r2SCAN gives an O atom (bonded to 3 In and 1 Zn; 3.87 Å from the defect) at an O vacancy holding one H (charge -1; as H on metal; the missing O was bonded to 2 In, 1 Ga and 1 Zn; nearest metals Ga at 1.6 Å, In at 2.1 Å, In at 2.2 Å, Zn at 2.9 Å and Zn at 3.0 Å) in amorphous InGaZnO_x (In/Ga/Zn molar ratio 3/2/1) (remark: such values missed their lab check; a learned potential made the glass; it may ionize in a larger cell; metals trap two of the electrons, and in HSE06 such forms are almost never as stable as charge +1) a quadrupole coupling C_Q of ¹⁷O of 5.24 MHz and a field-gradient asymmetry η of 0.20.
LAK on r2SCAN geometries predicts that an O atom (bonded to 3 In and 1 Ga at 1.88 to 2.36 Å) (the higher in coupling of 2 such) in amorphous In-Ga oxide (In:Ga = 1:1) (defect-free, quenched sample 7) (remark: such values missed their lab check; a learned potential made the glass) has a quadrupole coupling C_Q of ¹⁷O of 3.69 MHz.
r2SCAN gives an O atom (bonded to 2 In and 1 Ga; 3.61 Å from the defect) at interstitial H (charge -1; as a hydroxyl; nearest metals Ga at 2.5 Å, Ga at 2.6 Å, In at 2.8 Å, In at 3.0 Å and In at 3.1 Å) in amorphous InGaO_x (In/Ga = 1/2) (remark: such values missed their lab check; a learned potential made the glass; metals trap two of the electrons, and in HSE06 such forms are almost never as stable as charge +1; includes a lasting rearrangement of the glass) a quadrupole coupling C_Q of ¹⁷O of 6.11 MHz and a field-gradient asymmetry η of 0.51.
r2SCAN gives an O atom (bonded to 3 Ga; 3.00 Å from the defect) at an O vacancy (charge +2; the missing O was bonded to 3 Ga; nearest metals Ga at 2.0 Å, Ga at 2.1 Å, Ga at 2.7 Å, Ga at 2.7 Å and Zn at 3.2 Å) in amorphous GaZnO_x (Ga/Zn = 5/1) (remark: such values missed their lab check; a learned potential made the glass) a quadrupole coupling C_Q of ¹⁷O of 4.85 MHz and a field-gradient asymmetry η of 0.53.
LAK on r2SCAN geometries gives an O atom (neighbours Ga at 1.86 Å (which has 4 O), Ga at 1.89 Å (4 O), Ga at 2.06 Å (4 O); H at 2.28 Å; 2.28 Å from the defect) at interstitial H (charge -1; as H on metal; nearest metals Ga at 1.7 Å, Ga at 1.8 Å, Ga at 2.6 Å, Zn at 2.7 Å and In at 3.1 Å) in amorphous InGaZnO_x (In/Ga/Zn molar ratio 1/4/1) (remark: such values missed their lab check; a learned potential made the glass; usually not the lowest form at this charge) a quadrupole coupling C_Q of ¹⁷O of 5.14 MHz and a field-gradient asymmetry η of 0.34.
HSE06 on r2SCAN geometries gives an O atom (bonded to 1 In, 1 Ga and 2 Zn; 2.88 Å from the defect) at an O vacancy (charge +2; the missing O was bonded to 2 Ga and 1 Zn; nearest metals Ga at 1.9 Å, Zn at 2.1 Å, Ga at 2.6 Å, Ga at 3.2 Å and Zn at 3.3 Å) in amorphous InGaZnO_x (In/Ga/Zn molar ratio 1/3/2) (remark: such values missed their lab check; a learned potential made the glass) a quadrupole coupling C_Q of ¹⁷O of 2.85 MHz.
LAK on r2SCAN geometries predicts that an O atom (bonded to 3 Ga; 2.66 Å from the defect) at an O vacancy (charge 0; the missing O was bonded to 2 Ga and 1 Zn; nearest metals Ga at 1.7 Å, Zn at 1.9 Å, Ga at 2.9 Å, Ga at 3.0 Å and Ga at 3.6 Å) in amorphous Ga-Zn oxide (Ga:Zn = 1:1) (remark: such values missed their lab check; a learned potential made the glass; includes a lasting rearrangement of the glass) has a quadrupole coupling C_Q of ¹⁷O of 4.47 MHz.
LAK on r2SCAN geometries predicts that an O atom (bonded to 3 Ga at 1.84 to 1.90 Å) (the lower in coupling of 2 such) in a-Ga2O3 (undefected host, quenched structure no. 6) (remark: such values missed their lab check; a learned potential made the glass) has a quadrupole coupling C_Q of ¹⁷O of 4.32 MHz.
r2SCAN gives an O atom (bonded to 1 Ga and 3 Zn; 3.04 Å from the defect) at an O vacancy (charge 0; the missing O was bonded to 1 Ga and 3 Zn; nearest metals Zn at 1.6 Å, Zn at 1.7 Å, Ga at 1.8 Å, Zn at 2.3 Å and Zn at 3.5 Å) in amorphous GaZnO_x (Ga/Zn = 1/2) (remark: such values missed their lab check; a learned potential made the glass) a quadrupole coupling C_Q of ¹⁷O of 3.59 MHz and a field-gradient asymmetry η of 0.40.
r2SCAN gives an O atom (bonded to 2 Ga and 1 Zn; to 3 Ga without the defect; 1.82 Å from the defect) at an O vacancy (charge +2; the missing O was bonded to 2 Ga and 1 Zn; nearest metals Zn at 1.8 Å, Ga at 2.1 Å, Ga at 2.6 Å, Zn at 3.0 Å and Ga at 3.3 Å) in amorphous GaZnO_x (Ga/Zn = 2/1) (remark: such values missed their lab check; a learned potential made the glass) a quadrupole coupling C_Q of ¹⁷O of 5.43 MHz and a field-gradient asymmetry η of 0.46.
r2SCAN with semicore states predicts that an O atom (bonded to 2 In and 2 Zn at 1.98 to 2.13 Å) in amorphous InGaZnO_x (In/Ga/Zn molar ratio 3/1/1) (undefected host, quenched structure no. 5) (remark: such values missed their lab check; a learned potential made the glass) has a quadrupole coupling C_Q of ¹⁷O of -1.84 MHz.
r2SCAN gives an O atom (of a hydroxyl; neighbours Ga at 1.84 Å (which has 4 O), Ga at 1.89 Å (5 O); H at 1.027 Å; 1.03 Å from the defect) at interstitial H (charge +1; as a hydroxyl; nearest metals Ga at 2.3 Å, Ga at 2.5 Å, In at 2.8 Å, Ga at 2.8 Å and In at 3.3 Å) in amorphous InGaO_x (In/Ga = 1/5) (remark: such values missed their lab check; a learned potential made the glass; includes a lasting rearrangement of the glass) a quadrupole coupling C_Q of ¹⁷O of 8.18 MHz and a field-gradient asymmetry η of 0.05.
HSE06 on r2SCAN geometries gives an O atom (bonded to 1 In and 2 Ga; 3.88 Å from the defect) at an O vacancy (charge +2; the missing O was bonded to 4 In; nearest metals In at 2.0 Å, In at 2.3 Å, In at 2.3 Å, In at 2.4 Å and Ga at 3.8 Å) in amorphous InGaZnO_x (In/Ga/Zn molar ratio 2/3/1) (remark: such values missed their lab check; a learned potential made the glass; includes a lasting rearrangement of the glass) a quadrupole coupling C_Q of ¹⁷O of 5.66 MHz.
r2SCAN predicts that an O atom (bonded to 3 Zn; 3.07 Å from the defect) at an O vacancy with one H 2.5 Å away (charge -1; as H on metal; the missing O was bonded to 1 Ga and 3 Zn; the metals nearest to the vacant site are Ga at 1.6 Å, Zn at 1.6 Å, Zn at 1.7 Å, Zn at 2.5 Å and Ga at 3.2 Å) in amorphous Ga-Zn oxide (Ga:Zn = 1:5) (remark: such values missed their lab check; a learned potential made the glass; metals trap two of the electrons, and in HSE06 such forms are almost never as stable as charge +1) has a quadrupole coupling C_Q of ¹⁷O of 4.27 MHz and a field-gradient asymmetry η of 0.21.
r2SCAN predicts that an O atom (bonded to 4 In; 3.41 Å from the defect) at an O vacancy (charge 0; the missing O was bonded to 2 In and 1 Ga; nearest metals Ga at 1.6 Å, In at 1.9 Å, In at 2.6 Å, Ga at 3.1 Å and In at 3.6 Å) in amorphous InGaO_x (In/Ga = 2/1) (remark: such values missed their lab check; a learned potential made the glass) has a quadrupole coupling C_Q of ¹⁷O of 1.51 MHz and a field-gradient asymmetry η of 0.69.
r2SCAN predicts that an O atom (bonded to 2 In and 2 Zn; 2.91 Å from the defect) at an O vacancy holding one H (charge -1; as H on metal; the missing O was bonded to 4 In; nearest metals In at 1.5 Å, In at 2.1 Å, In at 2.2 Å, In at 2.5 Å and Zn at 3.7 Å) in amorphous In-Ga-Zn oxide (In:Ga:Zn = 5:1:6) (remark: such values missed their lab check; a learned potential made the glass; it may ionize in a larger cell; metals trap two of the electrons, and in HSE06 such forms are almost never as stable as charge +1) has a quadrupole coupling C_Q of ¹⁷O of -2.88 MHz and a field-gradient asymmetry η of 0.56.